First-principles data

gaseous TiCl2(NEt2)⁻, triplet, anion of: dichloro(diethylamido)titanium / ωB97X-D3(BJ) / zero-point energy 3.800 eV
clean dimer-reconstructed Si(001)-2×1, four dimers per supercell, neutral Sn atom on Si's site, 1.18 nm² simulation cell / rev-vdW-DF2//r2SCAN+rVV10 (remark: r2SCAN+rVV10 missed its lab check) / segregation energy from the ninth atomic layer to the sixth atomic layer (negative if favourable) -0.02 eV
a-In-Ga-O (cation ratio In:Ga = 1:1), Ga atom (with a share of the trapped electrons; neighbours O at 1.88, 1.91 and 1.95 Å; nearest metal Ga at 2.56 Å; 1.7 Å from the defect) at an O vacancy (charge 0; the missing O was bonded to 1 In and 2 Ga; nearest metals Ga at 1.7 Å, Ga at 1.7 Å, In at 2.5 Å, In at 2.9 Å and Ga at 3.2 Å) / HSE06 ΔSCF on r2SCAN geometries (remark: not checked against measurements; a learned potential made the glass) / core-level Ga 2p binding-energy shift (relative to its element's mean in the defect-free film) -0.60 eV
aluminum substituted for silicon at the (110) twin boundary in MnP-structured NiSi, solute concentration per unit boundary area: 2.94 nm⁻² / PBEsol + Landauer transport (remark: the same calculation in r2SCAN missed its lab check on pure metals' clean boundaries; may not be converged) / specific resistance added to the clean boundary's 0.070 fΩ m² / specific resistance 1.22 fΩ m² / mean electron reflection probability 42.9 % / Landauer conductance per area 0.3517 ×10¹⁵ S/m²
reaction Si(OH)3(CH3) + H3PO4 → Si(OH)2(CH3)(OP(O)(OH)2) + H2O in aqueous solution, 1 molar in pure water, molecules treated as undissociated, explicit solvent omitted / DLPNO-CCSD(T)/CBS//B3LYP-D4 plus ωB97M-V/SMD solvation (remark: checked against only a few measurements) / Gibbs energy of reaction at 25 °C -1.1 kJ/mol
breaking of the germanium-germanium bond in GeH(OH)2-GeH3 (a molecular model of germanium) by the OH⁻ ion in water, extra explicit waters: 3, etchant: 1 M, mechanism: associative / PBE0-D3(BJ)/SMD//B3LYP-D4 (remark: this method missed its lab check) / Gibbs energy of the product complex relative to the separated reactants (25 °C) 6.0 kJ/mol
bare RuAl(110), F atom (in CF; bonded to C) of reacted CF2 (split into CF (on Ru) and F (on Al)), coverage 1.00 per nm² / PBEsol ΔSCF on r2SCAN+rVV10 geometries (remark: not checked against measurements; other products may be lower) / core-level F 1s binding-energy shift (relative to F bonded to C in gaseous CF2, after adding the adsorbate-free surface's work function) -4.78 eV
gas-phase reaction GaMe2(OiPr) → GaMe2 + OiPr / PBE0-D3(BJ) (remark: not checked against measurements) / bond dissociation enthalpy at 298 K 385.0 kJ/mol / reaction entropy at 298 K and 1 bar 176 J/(mol K)
gas-phase reaction PMe3 + H2O → PMe2(OH) + CH4 / CCSD(T)//PBE0-D3(BJ) (remark: not checked against measurements; the barrier from the reactants' complex may be much higher) / activation enthalpy at 298 K (one step, from separated reactants) 303.0 kJ/mol
e + MoCl2Br2 → Br + MoCl2Br+ + 2e (dissociative ionization, gas phase) / CCSD(T)//ωB97X-D3(BJ) (remark: not checked against measurements; some of this molecule's thresholds have a large triples correction) / thermochemical threshold energy at 0 K 11.62 eV
the aqueous oxidation of the Si-Si bond of SiH3-SiH3 (a cluster model of silicon) by peracetic acid, 3 further explicit waters, etchant at 1 mol/L, one-step oxidation / ωB97M-V/C-PCM//B3LYP-D4 (remark: this method missed its lab check; the change with temperature is unreliable) / log10 of the Eyring rate per bond in s⁻¹ (80 °C, 1 mol/L of etchant) -8.3
Co (P63/mmc), N migration by the interstitial mechanism, ferromagnetic, in the fastest direction, within the (001) plane, under 1 bar each of NH3 and H2, as if the solution stayed dilute and no compound formed / RPBE + harmonic transition-state theory (remark: this method missed its lab check on diffusivities) / log10 of the permeability in atoms/(m s) (100 °C) -11.2 / log10 of the permeability in atoms/(m s) (400 °C) 4.5 / log10 of the permeability in atoms/(m s) (800 °C) 11.9
a 5-layer stack of BN in Ab Bc Ca Ac Ca stacking, sites lettered from the bottom, anions in capitals / HSE06 on r2SCAN+rVV10 geometries (remark: not checked against measurements) / conduction band minimum relative to the vacuum above (at M) -1.044 eV / share of the conduction band minimum on layer 1 from the bottom 3 % / share of the conduction band minimum on layer 2 from the bottom 15 % / share of the conduction band minimum on layer 3 from the bottom 34 % / share of the conduction band minimum on layer 4 from the bottom 38 % / share of the conduction band minimum on layer 5 from the bottom 11 %
antipolar orthorhombic (Pbca) Hf0.5Zr0.5O2 doped with 12.5 cat.% Nd, charge-compensated by oxygen vacancies on 3.12% of the O sites, no applied stress, one SQS realization with cell contents Hf14Zr14Nd4O62 / r2SCAN+rVV10 / effective coordination number of Nd 6.8 / mean bond length of Nd 2.365 Å / effective coordination number of Hf 6.6 / mean bond length of Hf 2.127 Å / effective coordination number of Zr 6.6 / mean bond length of Zr 2.145 Å
amorphous indium gallium zinc oxide with an atomic ratio of In:Ga:Zn = 4:2:3, nearest metal to an H on metal at an O vacancy holding one H (charge +1) / HSE06 ΔSCF on r2SCAN geometries (remark: not checked against measurements; a learned potential made the glass; without the cell's charged background, about 0.2 eV higher per unit of positive charge) / core-level In 3d binding-energy shift (relative to its element's mean in the defect-free film, mean over 7 sites where that is In) 0.17 eV / core-level In 3d binding-energy shift (relative to its element's mean in the defect-free film, lowest of 7 sites where that is In) -0.30 eV / core-level In 3d binding-energy shift (relative to its element's mean in the defect-free film, highest of 7 sites where that is In) 0.71 eV / core-level In 3d binding-energy shift (relative to its element's mean in the defect-free film, mean over the 4 sites where it's bonded to 4 O and 1 H) 0.32 eV / core-level In 3d binding-energy shift (relative to its element's mean in the defect-free film, mean over the 3 sites where it's bonded to 5 O and 1 H) -0.02 eV
low-density non-crystalline InGaZnO4 (mass density 4.75 g/cm³), O atom (bonded to 2 In and 2 Zn; 3.89 Å from the defect) at interstitial H (charge -1; as a hydroxyl; nearest metals Zn at 2.5 Å, In at 2.6 Å, Zn at 2.6 Å, In at 3.0 Å and Zn at 3.0 Å) / LAK on r2SCAN geometries (remark: such values missed their lab check; a learned potential made the glass; it may ionize in a larger cell; metals trap two of the electrons, and in HSE06 such forms are almost never as stable as charge +1) / quadrupole coupling C_Q of ¹⁷O -2.17 MHz
Al5Mo (R-3c), interstitial Mo / r2SCAN (remark: not checked against measurements; its lowest form is Mo on Al's site plus Al interstitial; a lower path may exist) / migration volume (along c) 9.5 Å³ / Vineyard attempt frequency (along c) 12 THz / magnitude of the saddle's imaginary frequency (along c) 0.4 THz
molecularly adsorbed 1,3-cyclopentadiene on Rh(111) / rev-vdW-DF2 / shortest bond from adsorbate C to surface Rh 2.12 Å / longest C-C bond length within the adsorbate 1.53 Å
regular-density glassy SiO2 (structure created by bond switching), one CO2 molecule, at the top of the barrier for crossing a ring of 8 Si and 8 O at one periodic cell's bottleneck, centred 2.11 Å from the nearest atom of the undisturbed structure, closest gas–glass contact C–O 2.44 Å / r2SCAN+rVV10 (remark: the glass is a bond-switching model) / Bader charge of the molecule -0.03 e / longest bond length in the molecule 1.170 Å / largest displacement of an atom of the glass 0.49 Å / strain energy of the glass 0.52 eV
monoclinic hafnium(IV) oxide (P21/c), yttrium substituting for hafnium (Y_Hf), charge -1, atom: Hf with 7 O at 2.03 to 2.25 Å, 3.3 Å from the defect / PBEsol ΔSCF on r2SCAN geometries (remark: such values missed their lab check, which had only other elements; the frozen core may make Hf's shifts 10 to 20% too large) / core-level Hf 4f binding-energy shift (relative to the perfect crystal) -0.30 eV
clean Mo(110) surface, surface Mo atom (bonded to 10 Mo, and to C and In of the adsorbate; level with the adsorbate-free surface's top heavy atom) beside the adsorbed product of the step InMe3 → InMe2* + Me*, at a coverage of 0.89/nm² / r2SCAN on r2SCAN+rVV10 geometries (remark: the product may have lower forms) / Bader charge of Mo (ground state) 0.12 e / Bader charge of Mo (with the core hole, counting its charge) -0.32 e
cubic elemental silicon (Si) (Fd-3m), interstitial Ni at the intrinsic stacking fault on (111), charge state 0 / PBEsol on rescaled r2SCAN geometries (VASP) (remark: not checked against measurements) / segregation energy (on the lowest site in the fault, negative if bound) -0.361 eV
Ga2O3 in the amorphous state, O atom (bonded to 3 Ga; 3.89 Å from the defect) at an O vacancy holding two H (charge +2; as one H on metal and a hydroxyl; the missing O was bonded to 3 Ga; nearest metals Ga at 1.8 Å, Ga at 1.8 Å, Ga at 2.6 Å, Ga at 3.1 Å and Ga at 3.5 Å) / r2SCAN (remark: such values missed their lab check; a learned potential made the glass) / quadrupole coupling C_Q of ¹⁷O 4.32 MHz / field-gradient asymmetry η 0.47
slab model of the orthorhombic Pbcn ZrO2 (011) surface (free-standing, 8 cation layers), indexing cell 5.0 Å × 5.6 Å × 5.2 Å, H2O uptake of 2 per 38 Å² per side / r2SCAN on r2SCAN+rVV10 geometries (remark: not checked against measurements; the Pbcn crystal isn't quite a minimum; it may have no barrier to the lower form; only metastable) / energy relative to the bulk monoclinic (P21/c) phase and free H2O at 0 K 220.4 meV per cation
clean Cu(111) surface, reaction PhNMe2 → C8H10N* + H* (by C-H scission; PhNMe2 = N,N-dimethylaniline), in-plane cell area 0.88 nm², pressure of the gas 10 Pa / transition-state theory on optB88-vdW//r2SCAN+rVV10 (remark: r2SCAN+rVV10 missed its lab check on sticking probabilities; assumes that the H is carried off) / log10 of the net rate per site in s⁻¹, ignoring competing reactions (150 °C) -0.5 / log10 of the net rate per site in s⁻¹, ignoring competing reactions (250 °C) -0.6 / log10 of the net rate per site in s⁻¹, ignoring competing reactions (350 °C) -0.6 / log10 of the net rate per site in s⁻¹, ignoring competing reactions (450 °C) -0.5
otherwise clean (10-10)-oriented GaN surface, reaction Zn(C2H5)2(g) + NH2* → NH(ZnC2H5)* + C2H6(g) (exchange with a surface group; the two bonds swap partners) at a surface Ga atom, N-H at a neighbouring site, 1.32 nm² periodic surface cell / HSE06-D3(BJ)//r2SCAN+rVV10 (remark: not checked against measurements; a barrierless path may exist; a higher saddle may lie on the way; the saddle covers only a later part of the step) / activation barrier (from the start of the path) 1.49 eV / transition-state energy (relative to the separated reactants) -1.73 eV / reverse barrier (from the adsorbed products) 0.44 eV
amorphous indium gallium zinc oxide with an atomic ratio of In:Ga:Zn = 2:1:1, O atom (bonded to 1 In, 1 Ga and 1 Zn at 1.82 to 2.04 Å), quenched structure 7, no defects / r2SCAN (remark: such values missed their lab check; a learned potential made the glass) / quadrupole coupling C_Q of ¹⁷O 4.63 MHz / field-gradient asymmetry η 0.09
fluorinated α-Al2O3(0001) with 15.3×10¹⁴ F/cm², reaction Al* + 3 F* + 3 H2(g) → Al vacancy + AlH3(g) + 3 HF(g) at a top Al atom (originally bonded to 3 O and 3 F), in-plane supercell area: 1.37 nm2 / HSE06-D3(BJ)//r2SCAN+rVV10 (remark: r2SCAN+rVV10 missed its lab check on which materials etch) / overall reaction energy per atom removed 9.42 eV
(100) 180° domain wall in tetragonal PbTiO3, +2% biaxial strain, ⊥ Ps / r2SCAN (remark: not checked against measurements) / change in polarization across the wall 201.6 μC/cm²
8-formula-unit anatase TiO2 cell containing 2 Sc_Ti and 1 oxygen vacancy (V_O), most stable ordering identified (P1), optimized at zero stress, undistorted anatase axes labeled so that a ≤ b, single-domain state at 0 K and fixed strain / LDA (remark: the same calculation in r2SCAN+rVV10 missed its lab check; the anatase cell is probably only metastable; the anatase cell is partly reconstructed) / lowest principal static permittivity 14.9 / middle principal static permittivity 18.4 / highest principal static permittivity 24.8
the gas-phase dissociative electron attachment e⁻ + Si(vinyl)2 → Si(vinyl) + C2H3⁻ / CCSD(T)//ωB97X-D3(BJ) (remark: not checked against measurements) / thermochemical threshold energy at 0 K 2.97 eV
gaseous bis(cyclopentadienyl)osmium (OsCp2), C atom (bonded to H, 2 C and Os; one of 10 alike), single molecule in vacuum / RPBE ΔSCF on r2SCAN+rVV10 geometries (remark: its lab check passed, but lacked some of these elements) / core-level C 1s binding energy (from the vacuum level, calibrated to one measured line) 290.10 eV / core-level C 1s binding-energy shift (relative to C bonded to 4 H in gaseous CH4) -0.75 eV